DFT results

With PBEsol+DMFT, we obtain for the (001) surface of Ba2MoO4 (No. 139) (film 6.7 angstroms in thickness) a largest lasting magnetic moment of any d shell in the paramagnetic regime of 1.075 μ_B, a maximum instantaneous local moment of a d shell of 1.924 μ_B and a quasiparticle mass renormalisation of 2.238. Calculations on the (100) surface of CoPdP (No. 129) (film 3.6 angstroms in thickness) with PBEsol+DMFT yield a largest lasting magnetic moment of any d shell in the paramagnetic regime of 0.245 μ_B, a maximum instantaneous local moment of a d shell of 1.416 μ_B and a quasiparticle mass renormalisation of 1.468. Calculations on the (100) surface of VBiO3 (No. 62) (film 5.6 angstroms in thickness) with PBEsol+DMFT yield a largest lasting magnetic moment of any d shell in the paramagnetic regime of 1.849 μ_B and a maximum instantaneous local moment of a d shell of 2.149 μ_B. Calculations on potassium at the lanthanum position (KLa) in LaNiO2 (No. 123) (on 1 of 8 sublattice sites) with PBEsol+DMFT yield a largest lasting magnetic moment of any d shell in the paramagnetic regime of 0.531 μ_B and a maximum instantaneous local moment of a d shell of 1.046 μ_B. Calculations on zinc at the cobalt position (ZnCo) in ZrIrCo4 (No. 216) (on 1 of 16 sublattice sites) with PBEsol+DMFT yield a largest lasting magnetic moment of any d shell in the paramagnetic regime of 0.654 μ_B and a maximum instantaneous local moment of a d shell of 1.556 μ_B. Calculations on antimony at the niobium position (SbNb) (5-fold site) in BaNb4O6 (No. 65) (on 1 of 12 sublattice sites) with PBEsol+DMFT yield a largest lasting magnetic moment of any d shell in the paramagnetic regime of 0.149 μ_B and a maximum instantaneous local moment of a d shell of 1.564 μ_B. With PBEsol+DMFT, we obtain for Mg3NiO4 (No. 65) a largest lasting magnetic moment of any d shell in the paramagnetic regime of 1.886 μ_B and a maximum instantaneous local moment of a d shell of 1.914 μ_B. With PBEsol+DMFT, we obtain for the (100) surface of LaFe2PN (No. 63) (film 5.6 angstroms in thickness) a largest lasting magnetic moment of any d shell in the paramagnetic regime of 1.093 μ_B, a maximum instantaneous local moment of a d shell of 2.049 μ_B and a quasiparticle mass renormalisation of 2.329. With PBEsol+DMFT, we obtain for Nb2Fe3Co (R-3m) a largest lasting magnetic moment of any d shell in the paramagnetic regime of 0.641 μ_B and a maximum instantaneous local moment of a d shell of 1.907 μ_B. With PBEsol+DMFT, we obtain for a 2D form of α-RuI3 (No. 148) (thickness 1 layer) a largest lasting magnetic moment of any d shell in the paramagnetic regime of 0.720 μ_B, a maximum instantaneous local moment of a d shell of 1.486 μ_B and a quasiparticle mass renormalisation of 1.999. Calculations on a neutral manganese vacancy defect (VMn) in ZrMnPt2 (No. 123) (32-atom supercell) with PBEsol+DMFT yield a largest lasting magnetic moment of any d shell in the paramagnetic regime of 3.590 μ_B and a maximum instantaneous local moment of a d shell of 3.734 μ_B. With PBEsol+DMFT, we obtain for a sheet of Ca2FeO3Br (P4/nmm) (1 layer) (remark: not the ground state) a largest lasting magnetic moment of any d shell in the paramagnetic regime of 4.611 μ_B and a maximum instantaneous local moment of a d shell of 4.646 μ_B. With PBEsol+DMFT, we obtain for the (100) surface of WFePt2 (No. 139) (film 7.5 angstroms in thickness) a largest lasting magnetic moment of any d shell in the paramagnetic regime of 2.381 μ_B and a maximum instantaneous local moment of a d shell of 2.660 μ_B. Calculations on RuCo2Ni3Al6 (Pmm2) with PBEsol+DMFT yield a largest lasting magnetic moment of any d shell in the paramagnetic regime of 0.295 μ_B and a maximum instantaneous local moment of a d shell of 1.343 μ_B. Calculations on a neutral gallium vacancy defect (VGa) in TiAu2Ga (No. 123) (32-atom supercell) with PBEsol+DMFT yield a largest lasting magnetic moment of any d shell in the paramagnetic regime of 0.535 μ_B and a maximum instantaneous local moment of a d shell of 1.707 μ_B. Calculations on Ta5Rh (P4/mmm) with PBEsol+DMFT yield a largest lasting magnetic moment of any d shell in the paramagnetic regime of 0.042 μ_B, a maximum instantaneous local moment of a d shell of 1.257 μ_B and a quasiparticle mass renormalisation of 1.013. With PBEsol+DMFT, we obtain for Tl2CrFCl3 (No. 71) a largest lasting magnetic moment of any d shell in the paramagnetic regime of 3.912 μ_B and a maximum instantaneous local moment of a d shell of 3.949 μ_B. With PBEsol+DMFT, we obtain for phosphorus at the oxygen position (PO) (site 4 of 5) in Na2H4NiSe2O10 (No. 2) (on 1 of 20 sublattice sites) a largest lasting magnetic moment of any d shell in the paramagnetic regime of 1.893 μ_B and a maximum instantaneous local moment of a d shell of 1.922 μ_B. Calculations on Cu substituting for Fe in FePd3 (P63/mmc) (1 in 6) with PBEsol+DMFT yield a largest lasting magnetic moment of any d shell in the paramagnetic regime of 3.028 μ_B and a maximum instantaneous local moment of a d shell of 3.128 μ_B. With PBEsol+DMFT, we obtain for Fe6Pt2PdNi (No. 99) a largest lasting magnetic moment of any d shell in the paramagnetic regime of 2.626 μ_B and a maximum instantaneous local moment of a d shell of 2.831 μ_B. With PBEsol+DMFT, we obtain for CuInO3 (R3m) a largest lasting magnetic moment of any d shell in the paramagnetic regime of 0.125 μ_B and a maximum instantaneous local moment of a d shell of 0.905 μ_B. With PBEsol+DMFT, we obtain for C15 ScNi2 a largest lasting magnetic moment of any d shell in the paramagnetic regime of 0.057 μ_B and a maximum instantaneous local moment of a d shell of 1.017 μ_B. Calculations on BaCoAuP (No. 129) with PBEsol+DMFT yield a largest lasting magnetic moment of any d shell in the paramagnetic regime of 0.285 μ_B, a maximum instantaneous local moment of a d shell of 1.398 μ_B and a quasiparticle mass renormalisation of 1.315. With PBEsol+DMFT, we obtain for VIn7Se8 (Pm) (middle pair) a largest lasting magnetic moment of any d shell in the paramagnetic regime of 2.254 μ_B and a maximum instantaneous local moment of a d shell of 2.576 μ_B. Calculations on a neutral Zr vacancy (14-fold site) in Zr6CoSn2 (P-62m) (27-atom cell) with PBEsol+DMFT yield a largest lasting magnetic moment of any d shell in the paramagnetic regime of 0.112 μ_B and a maximum instantaneous local moment of a d shell of 1.474 μ_B. With PBEsol+DMFT, we obtain for FeCoPd2As2 (P-4m2) a largest lasting magnetic moment of any d shell in the paramagnetic regime of 0.862 μ_B, a maximum instantaneous local moment of a d shell of 1.902 μ_B and a quasiparticle mass renormalisation of 1.743. With PBEsol+DMFT, we obtain for Ta substituting for Zr in Zr2VFe3 (R-3m) (1 in 8) a largest lasting magnetic moment of any d shell in the paramagnetic regime of 0.782 μ_B and a maximum instantaneous local moment of a d shell of 1.983 μ_B. Calculations on Nb2WB6 (No. 166) with PBEsol+DMFT yield a largest lasting magnetic moment of any d shell in the paramagnetic regime of 0.094 μ_B, a maximum instantaneous local moment of a d shell of 1.678 μ_B and a quasiparticle mass renormalisation of 1.038. With PBEsol+DMFT, we obtain for L12 VIr3 a largest lasting magnetic moment of any d shell in the paramagnetic regime of 0.134 μ_B and a maximum instantaneous local moment of a d shell of 1.816 μ_B. With PBEsol+DMFT, we obtain for the (10-10) surface of Co2Ni2Cu (No. 164) (film 6.4 angstroms in thickness) a largest lasting magnetic moment of any d shell in the paramagnetic regime of 1.623 μ_B, a maximum instantaneous local moment of a d shell of 1.870 μ_B and a quasiparticle mass renormalisation of 3.316. With PBEsol+DMFT, we obtain for a (010)-cut slab of Mn2Ir (roughly 7 angstroms thick) (remark: not the ground state) a largest lasting magnetic moment of any d shell in the paramagnetic regime of 3.747 μ_B and a maximum instantaneous local moment of a d shell of 3.881 μ_B. With PBEsol+DMFT, we obtain for manganese at the iron position (MnFe) in ordered Hf0.5Zr0.5Fe2 (No. 216) (on 1 of 16 sublattice sites) a largest lasting magnetic moment of any d shell in the paramagnetic regime of 1.230 μ_B and a maximum instantaneous local moment of a d shell of 2.357 μ_B.